Computed values

Within HSE06 hybrid DFT, Al3GeW2 (Amm2, No. 38) (remark: doubtful: it includes the strain energy of another functional's geometry) is found to have an enthalpy of mixing ΔH_mix from the I4/mmm end members WGe2 and WAl2 of -32.37 meV atom⁻¹.